At the r2SCAN level, ordered In₀.₆Al₀.₄P₀.₈Sb₀.₂ in #160 ((0001)-plane biaxial strain: +1.5%) shows a volume of 25.8 Å3/atom.

At the LDA level, O8 Se2 Sn1 Tl2 in #166 shows a volume of 15.1 Å3/atom.